rock-salt NbC in Fm-3m by GGA-PBE => formation energy -0.64 eV atom⁻¹; vs experimental value: formation enthalpy = -33.6 kcal/mol (NaCl type, 298 K)
Al2BaO6Pb in I-42m by MACE-MPA-0+D3(BJ) (machine-learned potential) => formation energy -2.44 eV atom⁻¹